compound & system & method & remark & E$_{TS}$ − E(gas-phase reactant) [eV] \\
\hline
N$_2$H$_4$* → 2 NH$_2$* on O-precovered Mo(110) (10.7 O/nm²) & in-plane cell area 1.12 nm² & optB88-vdW//rev-vdW-DF2 & the same calculation in rev-vdW-DF2 missed its lab check on clean surfaces' barriers; the layer has a lower arrangement that the search missed; any barrier to entering the layer is left out & -1.11 \\
the reaction Ir(EtCp)(cod)* → Ir(cyclo[CCH2CH2CHCHCH2CH2CH])(EtCp)* + H* on Ir(111) precovered with 5.6 NH per nm² & 1.61 nm² cell, cod: 1,5-cyclooctadiene & RPBE//rev-vdW-DF2 & the layer has a lower arrangement that the search missed; the layer rearranges into a higher form than its reference, and a lower one may exist; the search may have missed a lower arrangement of the layer; any barrier to entering the layer is left out & 2.45 \\
reaction Ru(C2H5)Cp(CO)2* → Ru(cyclo[CCHCHCHCH])(C2H5)(CO)2* + H* on Ru(0001) precovered with 10.1 O per nm² & in-plane cell area 1.59 nm² & rev-vdW-DF2 & this method missed its lab check on clean surfaces' barriers; any barrier to entering the layer is left out & 0.01 \\
cleavage of adsorbed HI into coadsorbed H and I on an Rh(111) surface with a preexisting I coverage of 6.0 nm⁻² & in-plane cell area 1.01 nm² & optB88-vdW//rev-vdW-DF2 & the same calculation in rev-vdW-DF2 missed its lab check on clean surfaces' barriers; any barrier to entering the layer is left out; the saddle is mainly another motion than the bond's breaking & -0.37 \\